Calculated properties

We ran GGA-PBEsol on Co8Sn (space group I4/mmm) and found that its bulk elastic modulus is 205 GPa.

We ran PET-OMat-S+D3(BJ) (machine-learned potential) on CsRbAg2S6 (space group C2) and found that its bulk elastic modulus is 19 GPa.

When Cs₂NiPt₂Se₄ (space group Fmmm, no. 69) is calculated with GGA-PBEsol, the bulk elastic modulus is 21 GPa.

We ran SevenNet-l3i5 (machine-learned potential) on ordered Cu₂Zn₀.₅Cd₀.₅O₄ (space group F4̄3m, no. 216) and found that its bulk elastic modulus is 141 GPa.

We ran SevenNet-0 (machine-learned potential) on In₄Lu₃O₂Sc₄Y (space group Amm2, no. 38) and found that its bulk elastic modulus is 73 GPa.

When CuMo₆Pt (space group Pm3̄, no. 200) is calculated with GGA-PBEsol, the bulk elastic modulus is 276 GPa.

We ran GGA-PBEsol on ordered Cd₀.₂₅Hg₀.₂₅Zn₀.₅Te (space group I4̄, no. 82) and found that its bulk elastic modulus is 46 GPa.

We ran MACE-MPA-0 (machine-learned potential) on AgGaZn₂ (space group R3m, no. 160) and found that its bulk elastic modulus is 62 GPa.

We ran PET-OMAD-S (machine-learned potential) on Ir₆La₂Zn (space group P3̄m1, no. 164) and found that its bulk elastic modulus is 144 GPa.

We ran GGA-PBEsol on Hf3CoSi3 (space group C2/m) and found that its bulk elastic modulus is 174 GPa.

We ran SevenNet-l3i5 (machine-learned potential) on AgBaSn (space group P4/nmm, no. 129) and found that its bulk elastic modulus is 29 GPa.

We ran MACE-MPA-0 (machine-learned potential) on Ge₂Mg₃ (space group P4₃2₁2, no. 96) (remark: doubtful: it relaxed to a cell whose proportions differ from the given one's by over 8%) and found that its bulk elastic modulus is 44 GPa.

When Br₂ClIPdRb₂ (space group Amm2, no. 38) is calculated with HSE06 hybrid DFT, the bulk elastic modulus is 10 GPa.

We ran HSE06 hybrid DFT on Al2SiSe (space group I-42d) and found that its bulk elastic modulus is 66 GPa.

We ran GGA-PBEsol on Zn4In2AsPN8 (space group Pm) and found that its bulk elastic modulus is 167 GPa.

We ran GGA-PBEsol on Cu₂GaPtSc₄ (space group R3̄m, no. 166) and found that its bulk elastic modulus is 107 GPa.

When thortveitite (Sc2Si2O7) (space group C2/m) is calculated with GGA-PBEsol, the bulk elastic modulus is 167 GPa.

We ran GGA-PBEsol on ordered ZrAuAl₀.₅Ga₀.₅ (space group P4̄m2, no. 115) and found that its bulk elastic modulus is 129 GPa.

We ran GGA-PBEsol on AlIn₆N₇ (space group R3m, no. 160) and found that its bulk elastic modulus is 142 GPa.

When CN₂Si (space group Pmn2₁, no. 31) is calculated with PET-MAD-S 1.6 (machine-learned potential), the bulk elastic modulus is 207 GPa.

When Ag₂In₃SnZr₂ (space group Fmmm, no. 69) is calculated with GGA-PBEsol, the bulk elastic modulus is 102 GPa.

We ran PET-OMat-S (machine-learned potential) on Pd₆Pt₂V (space group Fmmm, no. 69) and found that its bulk elastic modulus is 189 GPa.

We ran SevenNet-l3i5 (machine-learned potential) on ordered Zn₀.₅Cd₁.₅GaNO₂ (space group P1, no. 1) and found that its bulk elastic modulus is 122 GPa.

We ran r2SCAN meta-GGA on BCrMgY₂ (space group P4/mmm, no. 123) and found that its bulk elastic modulus is 64 GPa.